Calculated properties

Hg6SeSTe4 (C222) was studied in PET-MAD-S 1.6+D3(BJ) (machine-learned potential), where its ΔH_f equals -0.20 eV/atom. Mo4Se3 (R-3m) was studied in r2SCAN+rVV10 (remark: doubtful: it includes the strain energy of another functional's geometry), where its ΔH_f equals 0.10 eV/atom. Within DFT (PBE), Ga5Sb4As (R3m) (remark: doubtful: it includes the strain energy of another functional's geometry) is found to have a ΔH_f of -0.17 eV/atom. Within PET-OMat-S (machine-learned potential), ordered Mg0.5Cd0.5Se (P3m1) is found to have a ΔH_f of -0.94 eV/atom. ordered Ta0.5Nb0.5N (P-6m2) was studied in MACE-MPA-0 (machine-learned potential), where its ΔH_f equals -1.09 eV/atom. Within DFT (PBE), PbZn2O4 (Fd-3m) is found to have a ΔH_f of -1.11 eV/atom. AlGaS3 (C2/m) was studied in DFT (PBE), where its ΔH_f equals -0.83 eV/atom. Within PET-OMat-S (machine-learned potential), Mo3ZrSi4 (Pmm2) (remark: doubtful: it relaxed to a cell whose proportions differ from the given one's by over 8%) is found to have a ΔH_f of -0.30 eV/atom. TaMnNaO4 (P4122) was studied in PBE+U, where its ΔH_f equals -2.74 eV/atom. Within DFT (LDA), ordered IrIn1.25Ga0.75 (P-43m) (remark: doubtful: it includes the strain energy of another functional's geometry) is found to have a ΔH_f of -0.10 eV/atom. Within vdW-DF-C09, FeSrCO2 (P4/mmm) is found to have a ΔH_f of -1.12 eV/atom. Within revPBE, Ta6BSi2 (P-62m) (remark: doubtful: it includes the strain energy of another functional's geometry) is found to have a ΔH_f of -0.44 eV/atom. Within PET-MAD-S 1.6 (machine-learned potential), Cu3PAs (P-6m2) is found to have a ΔH_f of 0.15 eV/atom. Cu7Ag2NiPt2 (Pmm2) was studied in DFT (LDA), where its ΔH_f equals -0.01 eV/atom. Within DFT (PBEsol), TiMo4Cr3N8 (P3m1) is found to have a ΔH_f of -0.78 eV/atom. SiO2 (P6222) was studied in PBEsol+D3(BJ) (remark: doubtful: it includes the strain energy of another functional's geometry), where its ΔH_f equals -2.86 eV/atom. As measured, SiO2 (α quartz, P3121) has a formation enthalpy of -911 kJ/mol (298.15 K).